1. amorphous indium zinc oxide (2:1 In:Zn) with one O replaced by N, mean of the values at the individual sites: HSE06 (remark: a learned potential made the glass; not checked against measurements, and a related check on crystals missed) (+/-) defect level above the top of the valence band 1.66 eV
2. monoclinic HfO2 [P21/c], interstitial Ag: G0W0@r²SCAN + r²SCAN relaxation energies (remark: a lower state may be missing; less sure for a partly filled d or f shell; the carriers may be the host's own; the host's gap may be too narrow; not converged with the cell's size; not checked against measurements) (2+/+) defect level above the top of the valence band 1.44 eV, (+/-) defect level above the top of the valence band 4.93 eV
3. single Ge atom adsorbed on a suspended 2H-WSe₂ monolayer: rev-vdW-DF2 (remark: such values missed their lab check) (2+/+) defect level above the top of the valence band -0.27 eV, (2+/+) defect level below the bottom of the conduction band 1.87 eV, ε(+2/+1) − E_vac -5.58 eV, (+/0) defect level above the top of the valence band 0.40 eV, (+/0) defect level below the bottom of the conduction band 1.20 eV, ε(+1/0) − E_vac -4.91 eV
4. Pd_S in free-standing monolayer 1T-SnS₂: r²SCAN+rVV10 with spin–orbit coupling (remark: such values missed their lab check) (+/0) defect level above the top of the valence band 0.37 eV, (+/0) defect level below the bottom of the conduction band 1.59 eV, ε(+1/0) − E_vac -6.74 eV
5. ordered Sc₀.₁₂₅Al₀.₈₇₅N [Cm, monoclinic], Znᵢ, alloy with ordered site occupancies: G0W0@r²SCAN + r²SCAN relaxation energies (remark: a lower state may be missing; the host's gap may be too narrow; not converged with the cell's size; not checked against measurements) (2+/0) defect level above the top of the valence band 4.00 eV
6. tungstenite (WS₂) [P6₃/mmc, hexagonal], Agᵢ: DD-RSH-CAM (remark: a lower state may be missing; a less sure level; may be too deep; less sure for a partly filled d or f shell; this method missed its lab check) (+/0) defect level above the top of the valence band 1.38 eV, (+/0) defect level below the bottom of the conduction band 0.23 eV
7. wurtzite AlN [P63mc], interstitial H, net spin 1 μB at charge 0 and 0 μB at charge -1: HSE06 (remark: one charge is never the lowest (negative U)) (0/-) defect level above the top of the valence band 2.38 eV, (0/-) defect level below the bottom of the conduction band 3.21 eV
8. cubic In₂O₃, F_O-N_O associate, most favourable atomic arrangement for each defect charge: HSE06 (remark: its two charges lie on unlike sites or axes; not checked against measurements) (+/0) defect level above the top of the valence band 1.36 eV, pressure coefficient of the (+1/0) charge transition level with respect to the valence band edge -4 meV/GPa, pressure derivative of the (+1/0) level depth below the conduction-band minimum 41 meV/GPa